Compound	Space group	System	Functional	Result
MgRhCu2	P4/mmm	-	DFT (LDA)	min. optical phonon freq. at Γ (imag. as negative) 172.5 cm-1
TaRu3Ga2	#123	-	PET-MAD-S 1.6 (machine-learned potential)	min. optical phonon freq. at Γ (imag. as negative) 80.42 cm-1
Ti2ZrNi4Sb4	I-42m	+3% shear strain between [100] and [001]	DFT (r2SCAN)	min. optical phonon freq. at Γ (imag. as negative) 103.6 cm-1
Heusler FeCo2Ga	-	+0.75% uniaxial strain along [111]	DFT (r2SCAN)	min. optical phonon freq. at Γ (imag. as negative) 219.7 cm-1
ZrSn2S2Se4	P3m1	+2.4% uniaxial strain along [0001], other dimensions held	r2SCAN+D3(BJ)	min. optical phonon freq. at Γ (imag. as negative) 16.88 cm-1
Be2Zn3SSe4	#160	at 4 GPa	DFT (r2SCAN)	min. optical phonon freq. at Γ (imag. as negative) 41.43 cm-1; average ε∞ 5.879; direction-averaged n(0) 2.425; birefringence Δn (ne − no) 0.019
Ga3AlPSb3	#25	-	DFT (r2SCAN)	min. optical phonon freq. at Γ (imag. as negative) 54.01 cm-1
Y2CoPtB	#123	+3% biaxial strain in the (110) plane, other dimensions held	hybrid DFT (HSE06)	min. optical phonon freq. at Γ (imag. as negative) -61.51 cm-1
PbTe2	#140	+2.25% shear strain between [110] and [001]	DFT (LDA)	min. optical phonon freq. at Γ (imag. as negative) -27.50 cm-1
Ta2VMo	#225	-	MACE-MPA-0 (machine-learned potential)	min. optical phonon freq. at Γ (imag. as negative) 140.1 cm-1
Sb2O2Se	#139	-	BEEF-vdW	min. optical phonon freq. at Γ (imag. as negative) -96.98 cm-1
CsO4I	#216	-	DFT (r2SCAN)	min. optical phonon freq. at Γ (imag. as negative) -77.29 cm-1
LuTaSe4	P2/c	-	hybrid DFT (HSE06)	min. optical phonon freq. at Γ (imag. as negative) 50.35 cm-1
CsLaS2O8	#164	-	DFT (r2SCAN)	min. optical phonon freq. at Γ (imag. as negative) -45.69 cm-1; average ε∞ 2.333; direction-averaged n(0) 1.527; birefringence Δn (ne − no) -0.020
MnRhPtAl	#216	-	MACE-MPA-0 (machine-learned potential)	min. optical phonon freq. at Γ (imag. as negative) 138.8 cm-1
Sc2Co3Ga	#166	-	HSE03	min. optical phonon freq. at Γ (imag. as negative) 91.21 cm-1